| compound | space group | system | method | remark | result |
|---|---|---|---|---|---|
| ordered Cs0.5Rb0.5HBrCl | C2 | - | r2SCAN | - | shear modulus (Hill average) 5.35 GPa; Young's modulus (Hill average) 13.97 GPa; energy of mixing from CsRbH2Cl4 and CsRbH2Br4 in the I422 structure -5.139 meV/atom; Poisson's ratio (Hill average) 0.306; longitudinal speed of sound in a polycrystal 2.515 km/s; transverse speed of sound in a polycrystal 1.330 km/s |
| Y5PtS4 | I4/mmm | neutral Y vacancy (next to 1 Pt and 5 S), 30-atom cell | HSE12s | - | density of states within about 0.4 eV of the Fermi level 0.393 states/eV per atom |
| Si4 Ta1 W1 | C2/m | neutral vacant silicon site (next to 5 Si, 2 Ta and 3 W), supercell size: 36 atoms | r²SCAN+SOC | - | density of states within about 0.4 eV of the Fermi level 0.301 states/eV per atom |
| Pb4 S1 Se3 Sn1 Te1 | Pm | - | r2SCAN | doubtful: the gap is so narrow that the bands may be inverted | hole mass (harmonic mean over directions) 0.133 m_e |
| Co3 Ga1 Hf3 | Cmcm | neutral hafnium-on-gallium antisite defect, supercell size: 42 atoms | vdW-DF2 | - | density of states within about 0.4 eV of the Fermi level 0.842 states/eV per atom |
| In1 Nb1 Ti2 | Fm-3m | (110) facet, 4.6 Å slab | PBEsol | - | surface energy 1.86 J/m2 |
| Mg2Cd4ZnSe7 | R3m | neutral Cd vacancy (site 3 of 4), 42-atom cell | AM05 | doubtful: the moment doesn't fit the electron count, so bands are partly filled on this k-mesh | net spin moment of the cell 1 μB; largest spin moment on one atom 0.451 μB |
| Sr8Ca | I4/mmm | (110) surface, 17.6 Å film | PBEsol | - | work function 2.55 eV |
| In2 Pt1 Sc1 | Cmcm | substitutional silver on the indium site, substituted fraction x = 1/16 | r2SCAN | - | density of states within about 0.4 eV of the Fermi level 0.376 states/eV per atom |
| ordered W0.625Mo0.375 | Pmm2 | neutral vacant molybdenum site (next to 6 Mo and 2 W), supercell size: 32 atoms | BEEF-vdW | - | density of states within about 0.4 eV of the Fermi level 0.565 states/eV per atom |
| Hg1 Mg2 Se3 | Cc | substitutional silver on the mercury site, substituted fraction x = 1/6 | HSE06 | - | substitution energy 1.60 eV |
| Ca2 Cu2 Si1 | C2/c | - | HISS | - | computed band gap 0.00 eV |